Computed values

1. La4N2O (R-3m), (11-20)-oriented surface, film 7.2 angstroms in thickness: r2SCAN electronic DOS in a window of about ±0.2 eV centered on the Fermi energy 0.748 states/eV per atom
2. FeV2W (Fm-3m), (110)-oriented surface, film 10.4 angstroms in thickness: PBEsol electronic DOS in a window of about ±0.2 eV centered on the Fermi energy 0.852 states/eV per atom, spin polarisation in the vicinity of the Fermi level -3.34 %, maximum local spin moment 1.408 μB
3. Al3Mo5 (I4/mcm), (001)-oriented surface, film 4.4 angstroms in thickness: PBEsol electronic DOS in a window of about ±0.2 eV centered on the Fermi energy 0.986 states/eV per atom
4. MnSiTa4 (P4/mcc), (101)-oriented surface, film 5.8 angstroms in thickness: r2SCAN electronic DOS in a window of about ±0.2 eV centered on the Fermi energy 1.010 states/eV per atom
5. HfS2Se2Ta (Cm), free-standing 2D crystal, 2 ML: HSE06+D3(BJ) electronic DOS in a window of about ±0.2 eV centered on the Fermi energy 0.309 states/eV per atom
6. Mo2NbTa (P4/mmm), (110)-oriented surface, film 6.8 angstroms in thickness: optB88-vdW electronic DOS in a window of about ±0.2 eV centered on the Fermi energy 1.223 states/eV per atom
7. HfSbTe (Immm), (100)-oriented surface, film 7.7 angstroms in thickness: AM05 electronic DOS in a window of about ±0.2 eV centered on the Fermi energy 0.463 states/eV per atom
8. Mo2ReSSe5 (Cm): HSE06+D3(BJ) electronic DOS in a window of about ±0.2 eV centered on the Fermi energy 0.389 states/eV per atom
9. Rh2Y2Zn (C2/c), (100)-oriented surface, film 9.5 angstroms in thickness: HSE06 electronic DOS in a window of about ±0.2 eV centered on the Fermi energy 0.472 states/eV per atom
10. F6NaPdTl2 (I4/mmm): PBEsol electronic DOS in a window of about ±0.2 eV centered on the Fermi energy 0.495 states/eV per atom
11. Hf2Sb (I4/mmm): LDA electronic DOS in a window of about ±0.2 eV centered on the Fermi energy 0.835 states/eV per atom, Fermi velocity averaged over the Fermi surface 3.333 10⁵ m/s
12. Y2ZnAl (P4/mmm), (110) surface, 7.5 Å film: r2SCAN+SOC electronic DOS in a window of about ±0.2 eV centered on the Fermi energy 0.719 states/eV per atom